Computed values

According to HSE06 ΔSCF on r2SCAN+rVV10 geometries, an O atom (in Cl3MoO; bonded to Mo) of reacted MoOCl4 (split into Cl3MoO (on O) and Cl (on Si)) on amorphous SiO2 with a surface fluorine density of 4.1 nm⁻² (coverage 0.69 per nm²) (remark: its lab check passed, but had no case like this; one small patch, and a learned potential made the glass; the surface is metastable, as it has a lower form; other products may be lower) has an O 1s core-electron binding energy (CEBE) from the adsorbate-free substrate's vacuum level on a scale anchored to one measured line of 538.58 eV and an O 1s relative binding energy (substrate line set to zero) of -0.22 eV.
At the TASK level, a near-interface Sb_Si defect on a Si DB site (three N neighbors) in the SiO2/Si3N4 stack (6.8 Å into the amorphous Si3N4 from interface 1) (remark: one site in one model; shallow levels aren't counted; the defect moves or rebonds away from this site) shows a preferred charge state for a Fermi level at the valence band top of amorphous Si3N4 of 0.00 e and a q at E_F = E_CBM of amorphous Si3N4 of -2 e.
At the r²SCAN level, an O atom (bonded to 3 Ga; 3.72 Å from the defect) at interstitial H (charge -1; as a hydroxyl; nearest metals Ga at 2.3 Å, Ga at 2.6 Å, In at 2.9 Å, Ga at 2.9 Å and Zn at 3.0 Å) in amorphous InGaZnO4 (cooled at 270 K/ps) (remark: such values missed their lab check; a learned potential made the glass; metals trap two of the electrons, and in HSE06 such forms are almost never as stable as charge +1; includes a lasting rearrangement of the glass) shows an electric quadrupole coupling constant C_Q of the O-17 nucleus of 4.57 MHz and an asymmetry parameter η of the electric field gradient tensor of 0.45.
According to rev-vdW-DF2, tailed-C7 adsorbed on Mo(321) (tailed-C7: a ring of six bare carbon atoms with a seventh on it) has a minimum bond length from adsorbed-species carbon to surface molybdenum of 2.15 Å and a maximum C–C bond distance in the adsorbate of 1.50 Å.